DFT results

Formula; Symmetry; Functional; Energy of formation [eV/atom]; experiment
MnWO4; P2/c; r2SCAN+U+rVV10; -2.26; formation enthalpy -1305 kJ/mol, or -2.254 eV/atom (monoclinic, 298 K)
Zr₄HfN₆; #12; DFT (PBEsol); -1.77; -
SnSc₃B; #221; r2SCAN meta-GGA; -0.69; -
NiMg₁₆Sr₇P₁₆; #8; r2SCANh; -1.06; -